Simulation summary

We ran SevenNet-l3i5 (machine-learned potential) on Mg2SeTe [R3m] and found that its lowest optical phonon at the zone centre (negative if imaginary) is 50.92 cm⁻¹.

We ran DFT (PBEsol) on a 2D form of stannous oxide and found that its ionization potential is 5.06 eV.